According to DFT-PBEsol, Na3Ba3Bi2P in P-6 has a directionally averaged hole effective mass (harmonic mean) of 0.187 m_e, a modulus of rigidity (Hill average) of 19.42 GPa, a VRH Young's modulus of 47.59 GPa, a maximum zone-centre phonon frequency ω_max of the modelled cell of 178.5 cm^-1, an energy of mixing ΔE_mix (reference states: NaBaP and NaBaBi, both in space group P-62m) of 18.44 meV per atom and a Voigt-Reuss-Hill Poisson ratio ν_VRH of 0.225.
According to DFT-PBEsol, CdMgO4Zn2 in No. 121 has a directionally averaged hole effective mass (harmonic mean) of 0.507 m_e, a modulus of rigidity (Hill average) of 33.39 GPa, a VRH Young's modulus of 92.14 GPa, a maximum zone-centre phonon frequency ω_max of the modelled cell of 545.8 cm^-1, an energy of mixing ΔE_mix (reference states: CdZnO2 and MgZnO2, both in space group P-4m2) of 0.059 meV per atom and a Voigt-Reuss-Hill Poisson ratio ν_VRH of 0.380.
According to DFT-PBE, Al4N6ScY in No. 8 has a directionally averaged hole effective mass (harmonic mean) of 0.478 m_e, a modulus of rigidity (Hill average) of 108.9 GPa, a VRH Young's modulus of 272.9 GPa, a maximum zone-centre phonon frequency ω_max of the modelled cell of 754.8 cm^-1, an energy of mixing ΔE_mix (reference states: YSc5N6 and YAl5N6, both in space group C2/m) of 64.07 meV per atom and a Voigt-Reuss-Hill Poisson ratio ν_VRH of 0.253.
According to DFT-r2SCAN, an isolated sheet of MoS2Se2W in No. 8 (2 layers) has a directionally averaged hole effective mass (harmonic mean) of 1.058 m_e.
According to DFT-PBEsol, Co4La3ScTe4 in No. 215 has a directionally averaged hole effective mass (harmonic mean) of 1.649 m_e.
According to r²SCAN+rVV10, a sheet of InGaSeTe in R3m (1 layer) has a directionally averaged hole effective mass (harmonic mean) of 0.215 m_e.
At the PBE+U level, an isolated sheet of Br2CdCl2Mn shows a directionally averaged hole effective mass (harmonic mean) of 1.593 m_e and a largest atomic spin magnetic moment of 4.591 μ_B.
At the DFT-PBEsol level, an isolated sheet of GeSSe3Sn (remark: doubtful: the gap is so narrow that the bands may be inverted) shows a directionally averaged hole effective mass (harmonic mean) of 0.319 m_e.
According to mBJ, GeHfN8Si3Sn in No. 6 (remark: doubtful) has a directionally averaged hole effective mass (harmonic mean) of 1.998 m_e.
At the rVV10 level, BaPbS2 in No. 166 (remark: doubtful) shows a directionally averaged hole effective mass (harmonic mean) of 0.367 m_e.
According to rev-vdW-DF2, Hf3Se5S in P31m has a directionally averaged hole effective mass (harmonic mean) of 0.309 m_e, a modulus of rigidity (Hill average) of 26.13 GPa, a VRH Young's modulus of 63.73 GPa, a maximum zone-centre phonon frequency ω_max of the modelled cell of 288.2 cm^-1, an energy of mixing ΔE_mix (reference states: HfSe2 and HfS2, both in space group P-3m1) of 1.740 meV per atom and a Voigt-Reuss-Hill Poisson ratio ν_VRH of 0.220.
At the revPBE level, Pb2LaPO6 in Fm-3m shows a directionally averaged hole effective mass (harmonic mean) of 0.479 m_e.
At the vdW-DF-cx level, zirconium germanate (ZrGeO4) in No. 14 shows a directionally averaged hole effective mass (harmonic mean) of 1.108 m_e.
At the PBE+D3(BJ) level, an isolated sheet of Hf3SSe7Zr in No. 8 (1 layer) shows a directionally averaged hole effective mass (harmonic mean) of 0.181 m_e.
At the PBE+D3(BJ) level, an isolated sheet of ordered SnS1.5Se0.5 in No. 8 (1 layer) shows a directionally averaged hole effective mass (harmonic mean) of 0.467 m_e.
According to r²SCAN+D3(BJ), a sheet of Ga2TeSe in P63mc (4 layers) (remark: doubtful) has a directionally averaged hole effective mass (harmonic mean) of 2.217 m_e.